DFT results

DFT-HSE06 predicts that an O vacancy near the interface of amorphous HfO2 on amorphous InGaZn4O7 (4.0 Å into the amorphous InGaZn4O7 from interface 1, at a site bonded to 1 In + 3 Zn) (remark: one site in one model; a metastable level; the glass itself may hold the carrier; not converged with the cell's size; this method missed its lab check; includes rebonding) has a vertical defect level above the valence band edge of amorphous InGaZn4O7, charge state +1 to 0 of 2.97 eV, a relaxation energy after the vertical transition from charge +1 to 0 of 0.92 eV, a vertical defect level above the valence band edge of amorphous InGaZn4O7, charge state 0 to +1 of 0.82 eV, a relaxation energy after the vertical transition from charge 0 to +1 of 1.23 eV and a ΔQ (+1/0) of 11.3 amu^½ Å.